First-principles data

According to DFT-PBEsol, Al4AsP3 (P3m1, trigonal) has a mean electron mass of 0.33 m_e.
According to DFT-PBEsol, Ga2Al2N3As (Pmm2) has a lowest optical phonon at the zone centre (negative if imaginary) of 87.93 cm⁻¹.